DFT results

OFR2 gives GaAu₂Zr (space group I4/mmm) a N(E) within ~0.2 eV of EF of 0.436 states/eV per atom and an average electron speed at the Fermi level of 6.061 10⁵ m/s.